DFT results

NaAl(CO3)2 (space group R-3) / r2SCAN, from the elastic constants / longitudinal elastic wave velocity of the polycrystalline aggregate 7.17 km s⁻¹ / transverse elastic wave velocity vt of the polycrystalline material 4.22 km s⁻¹ / θD from the elastic constants Cij 603 K
cadmium metaarsenate (space group P-31m) / r2SCAN+rVV10, from the elastic constants / longitudinal elastic wave velocity of the polycrystalline aggregate 6.49 km s⁻¹ / transverse elastic wave velocity vt of the polycrystalline material 3.46 km s⁻¹ / θD from the elastic constants Cij 505 K
Rb2PtC2 (space group P-3m1) / r2SCAN+rVV10, from the elastic constants / longitudinal elastic wave velocity of the polycrystalline aggregate 3.63 km s⁻¹ / transverse elastic wave velocity vt of the polycrystalline material 1.90 km s⁻¹ / θD from the elastic constants Cij 157 K
chalcopyrite CGSe (space group I-42d) / r2SCAN, from the elastic constants / longitudinal elastic wave velocity of the polycrystalline aggregate 4.51 km s⁻¹ / transverse elastic wave velocity vt of the polycrystalline material 2.41 km s⁻¹ / θD from the elastic constants Cij 284 K [experimental value: Debye temperature = 275 K (chalcopyrite)]
RbNaCu2O4 (space group P21/m) / r2SCAN+rVV10, from the elastic constants / longitudinal elastic wave velocity of the polycrystalline aggregate 4.28 km s⁻¹ / transverse elastic wave velocity vt of the polycrystalline material 2.21 km s⁻¹ / θD from the elastic constants Cij 249 K
ThSiS (space group P4/nmm) / PBE, from the elastic constants / longitudinal elastic wave velocity of the polycrystalline aggregate 4.87 km s⁻¹ / transverse elastic wave velocity vt of the polycrystalline material 2.69 km s⁻¹ / θD from the elastic constants Cij 315 K
Y3BiO4Br4 (space group P4mm) / r2SCAN, from the elastic constants / longitudinal elastic wave velocity of the polycrystalline aggregate 3.30 km s⁻¹ / transverse elastic wave velocity vt of the polycrystalline material 2.01 km s⁻¹ / θD from the elastic constants Cij 205 K
CaHfF6 (space group Fm-3m) / r2SCAN, from the elastic constants / longitudinal elastic wave velocity of the polycrystalline aggregate 5.15 km s⁻¹ / transverse elastic wave velocity vt of the polycrystalline material 2.62 km s⁻¹ / θD from the elastic constants Cij 281 K
ZrTi2O2 (space group Cmmm) / r2SCAN, from the elastic constants / longitudinal elastic wave velocity of the polycrystalline aggregate 7.76 km s⁻¹ / transverse elastic wave velocity vt of the polycrystalline material 4.51 km s⁻¹ / θD from the elastic constants Cij 645 K
Ni3InH (space group P6_3/mmc) / r2SCAN, from the elastic constants / longitudinal elastic wave velocity of the polycrystalline aggregate 5.43 km s⁻¹ / transverse elastic wave velocity vt of the polycrystalline material 2.80 km s⁻¹ / θD from the elastic constants Cij 426 K
magnesium carbodiimide (space group R-3m) / r2SCAN, from the elastic constants / longitudinal elastic wave velocity of the polycrystalline aggregate 7.73 km s⁻¹ / transverse elastic wave velocity vt of the polycrystalline material 3.53 km s⁻¹ / θD from the elastic constants Cij 447 K
Mg3SiTe (space group P4/nmm) / r2SCAN, from the elastic constants / longitudinal elastic wave velocity of the polycrystalline aggregate 3.88 km s⁻¹ / transverse elastic wave velocity vt of the polycrystalline material 2.44 km s⁻¹ / θD from the elastic constants Cij 242 K
dithallium oxide (space group R-3m) / r2SCAN+rVV10, from the elastic constants / longitudinal elastic wave velocity of the polycrystalline aggregate 2.13 km s⁻¹ / transverse elastic wave velocity vt of the polycrystalline material 1.14 km s⁻¹ / θD from the elastic constants Cij 132 K
Th2ReOs3 (space group R-3m) / r2SCAN, from the elastic constants / longitudinal elastic wave velocity of the polycrystalline aggregate 3.95 km s⁻¹ / transverse elastic wave velocity vt of the polycrystalline material 1.61 km s⁻¹ / θD from the elastic constants Cij 200 K